Computed values

[DFT (PBE)] ordered MgSe0.25Te0.75 (#156), under -1% of biaxial strain in the (0001) plane (on the ordered crystal's own axes): calculated widest gap in the density of states around EF = 2.085 eV, calculated HOMO-LUMO energy gap ΔEHL = 2.085 eV